First-principles data

Calculations on Ta3HfC4 in I4/mmm with hybrid DFT (HSE06) yield a density of states within about 0.4 eV of the Fermi level of 0.242 states/eV per atom.
With DFT (PBEsol), we obtain for AuHf4C2S in P-6m2 a density of states within about 0.4 eV of the Fermi level of 0.420 states/eV per atom.
Calculations on Na at a substitutional site in bcc vanadium metal (1 in 32) with TM yield a density of states within about 0.4 eV of the Fermi level of 1.552 states/eV per atom.
With LAK, we obtain for Nb-site Hf (16-fold site) in NbBe3 in R-3m (1 in 12) (remark: doubtful: the average over energy may be far from the value at the Fermi level itself, and can even change the other way) a density of states within about 0.4 eV of the Fermi level of 0.270 states/eV per atom.